{"formula": "B-Ta2O5", "sg": "C2/c", "case": "V on Ta's site", "xc": "DD-RSH-CAM", "charge-state transition level (0/-1) referenced to the VBM [eV]": 2.27, "charge-state transition level (0/-1) under the CBM [eV]": 3.45, "charge-state transition level (-1/-2) referenced to the VBM [eV]": 3.35, "charge-state transition level (-1/-2) under the CBM [eV]": 2.37}
{"formula": "coesite (silicon(IV) oxide)", "sg": "No. 15", "case": "Cu_i defect", "xc": "r2SCAN with HSE06 band edges", "remark": "further charges may be stable", "charge-state transition level (+1/-1) referenced to the VBM [eV]": 5.90, "charge-state transition level (+1/-1) under the CBM [eV]": 1.81}
{"formula": "YSbS3", "sg": "P21/m", "case": "Sb on S's site, site 2e at 0.46 0.25 0.33", "xc": "hybrid DFT (HSE06)", "charge-state transition level (+1/-1) referenced to the VBM [eV]": 0.85, "charge-state transition level (+1/-1) under the CBM [eV]": 0.54}
{"formula": "Cu2MgSiTe3S", "sg": "No. 8", "case": "Al_Mg defect", "xc": "DD-RSH-CAM", "charge-state transition level (+1/0) referenced to the VBM [eV]": 1.56, "charge-state transition level (+1/0) under the CBM [eV]": 0.41, "charge-state transition level (0/-1) referenced to the VBM [eV]": 1.82, "charge-state transition level (0/-1) under the CBM [eV]": 0.15}
{"formula": "dialuminum triselenide", "sg": "No. 9", "case": "Ti_Al defect, crystallographic site 4a located at 0.03, 0.25, 0.5", "xc": "DD-RSH-CAM", "charge-state transition level (+1/0) referenced to the VBM [eV]": 0.60, "charge-state transition level (0/-1) under the CBM [eV]": 1.29}
{"formula": "indium orthoniobate", "sg": "No. 12", "case": "Va_Nb defect", "xc": "r2SCAN with HSE06 band edges", "charge-state transition level (-2/-5) referenced to the VBM [eV]": 2.96, "charge-state transition level (-2/-5) under the CBM [eV]": 2.09}
{"formula": "digallium pentatelluride", "sg": "No. 87", "case": "I_Te defect, 8h site at (0.19, 0.33, 0)", "xc": "r2SCAN+rVV10 with HSE06 band edges", "remark": "further charges may be stable", "charge-state transition level (+1/0) referenced to the VBM [eV]": 1.51}
{"formula": "rock-salt CaO", "sg": "Fm-3m", "case": "Li on Ca's site", "xc": "DD-RSH-CAM", "remark": "further charges may be stable", "charge-state transition level (+1/0) referenced to the VBM [eV]": 1.49, "charge-state transition level (+1/0) under the CBM [eV]": 5.58}
{"formula": "orthorhombic dicalcium germanide", "case": "H_i defect", "xc": "hybrid DFT (HSE06)", "charge-state transition level (+1/-1) referenced to the VBM [eV]": 0.17, "charge-state transition level (+1/-1) under the CBM [eV]": 0.57}
{"formula": "zinc-blende mercury(II) sulfide", "case": "S_Hg defect", "xc": "hybrid DFT (HSE06)", "remark": "further charges may be stable", "charge-state transition level (+2/+1) referenced to the VBM [eV]": 0.22, "charge-state transition level (+2/+1) under the CBM [eV]": 0.18, "charge-state transition level (+1/0) referenced to the VBM [eV]": 0.39, "charge-state transition level (+1/0) under the CBM [eV]": 0.00}
{"formula": "diamond cubic elemental silicon", "sg": "No. 227", "case": "Sr_Si defect", "xc": "r2SCAN with HSE06 band edges", "charge-state transition level (0/-1) referenced to the VBM [eV]": 0.70, "charge-state transition level (0/-1) under the CBM [eV]": 0.45}
{"formula": "gamma-GaSe", "sg": "R3m", "case": "Se vacancy, site 3a at 0 0 0.48", "xc": "hybrid DFT (HSE06)", "remark": "further charges may be stable", "charge-state transition level (0/-1) referenced to the VBM [eV]": 1.20, "charge-state transition level (0/-1) under the CBM [eV]": 0.63, "charge-state transition level (-1/-2) referenced to the VBM [eV]": 1.43, "charge-state transition level (-1/-2) under the CBM [eV]": 0.40}
{"formula": "La3Au3Bi4 intermetallic", "sg": "No. 220", "case": "O_Bi defect", "xc": "hybrid DFT (HSE06)", "charge-state transition level (-2/-3) referenced to the VBM [eV]": 0.75, "charge-state transition level (-2/-3) under the CBM [eV]": 0.03}
{"formula": "α-aluminum(III) oxide", "case": "Re_Al defect", "xc": "r2SCAN with HSE06 band edges", "charge-state transition level (+1/0) referenced to the VBM [eV]": 4.92, "charge-state transition level (+1/0) under the CBM [eV]": 3.18, "charge-state transition level (0/-1) referenced to the VBM [eV]": 6.19, "charge-state transition level (0/-1) under the CBM [eV]": 1.91, "charge-state transition level (-1/-2) referenced to the VBM [eV]": 7.21, "charge-state transition level (-1/-2) under the CBM [eV]": 0.89}
{"formula": "TiSi2O6", "sg": "C2/c", "case": "Nb on Ti's site", "xc": "r2SCAN with HSE06 band edges", "charge-state transition level (+1/0) referenced to the VBM [eV]": 4.39, "charge-state transition level (+1/0) under the CBM [eV]": 0.83}
{"formula": "AgMg2GaS4", "sg": "I-42m", "case": "Mg vacancy", "xc": "hybrid DFT (HSE06)", "remark": "further charges may be stable", "charge-state transition level (+2/0) referenced to the VBM [eV]": 0.69, "charge-state transition level (+2/0) under the CBM [eV]": 2.58}